DFT results

Calculations on a neutral Hg vacancy (site 4 of 7) in Hg7Se3Te4 (Cm) (42-atom cell, from the pure elements) with WC (remark: doubtful: it includes the strain energy of another functional's geometry) yield a formation enthalpy of 1.8 eV.

Calculations on a neutral Nb-on-vanadium antisite (site 2 of 2) in V2TaNbO8 (Cmm2, no. 35) (vs. pure elements, 24 atoms/cell) with DFT-r2SCAN (remark: doubtful) yield a formation enthalpy of 0.3 eV.

Calculations on neutral H in an interstitial position in Al3N2As (P6_3mc, no. 186) (vs. pure elements, 48 atoms/cell) with DFT-PBEsol yield a formation enthalpy of 0.3 eV.

Calculations on neutral H in an interstitial position in CaSc2Zr3N6 (P-1, no. 2) (vs. pure elements, 36 atoms/cell) with vdW-DF3-opt2 (remark: doubtful: it includes the strain energy of another functional's geometry) yield a formation enthalpy of 1.1 eV.